Computed values

Calculations on a surface Cu atom (bonded to 9 Cu, and to Zn of the adsorbate; level with the adsorbate-free surface's top heavy atom; one of 3 alike) beside reacted ZnEt2 (split into C2H5Zn (on Cu) and C2H5 (on Cu)) on bare Cu(111) (coverage 0.67 per nm²) with r2SCAN on r2SCAN+rVV10 geometries (remark: other products may be lower) yield a Bader charge of Cu (ground state) of -0.08 e and a Bader charge of Cu (with the core hole, counting its charge) of 0.41 e.